DFT results

* Ni2GeSi (Pmc21): PET-OMat-S (machine-learned potential) (remark: without LO-TO splitting) highest-frequency Γ mode without LO–TO splitting 362 cm⁻¹